DFT (r2SCAN) gives Ca substituting for In in rhombohedral GaInZnO₄ (space group R3m) (ordered model, charge -1) a displacement of Ca from the lattice site of 0.05 Å.